DFT results

| crystal | system | functional | remark | segregation energy E_seg (zero: solute substituting in bulk RhAl, negative: bound) [eV] |
|---|---|---|---|---|
| Al substituting for Rh at the Σ3 (111)[1-10] symmetric tilt grain boundary in CsCl-type RhAl | substituting on the most open Rh site, one antisite atom per 0.61 nm² | r2SCAN | not checked against measurements | -0.78 |